Computed values

When tetragonal CdFe2O4 (space group I41/amd, No. 141) is calculated with HSE06, the calculated width of the largest electronic gap close to E_F is 3.020 eV, the calculated E_LUMO − E_HOMO is 3.020 eV and the maximum atom-resolved spin moment is 4.184 Bohr magnetons. When CdFe2O4 (Fd-3m) is measured, the band gap is 2.3 eV.

When Nb_{Mo} (site 1 of 2) in monoclinic WMoS4 (space group Cm, No. 8) (substitution level 1/6) is calculated with r²SCAN+D3(BJ) (remark: doubtful), the M_tot per cell is 0.120 Bohr magnetons and the maximum atom-resolved spin moment is 0.026 Bohr magnetons.

We ran r²SCAN+D3(BJ)+SOC on a two-dimensional (2D) nanosheet of monoclinic TeSe2 (space group C2, No. 5) (2-layer slab) and found that its EA is 3.9 eV.

When neutral V_{F} (5-fold site) in tetragonal Cs2MoF5 (space group P4/mmm, No. 123) (supercell of 32 atoms) is calculated with r²SCAN, the M_tot per cell is 1 Bohr magnetons and the maximum atom-resolved spin moment is 2.991 Bohr magnetons.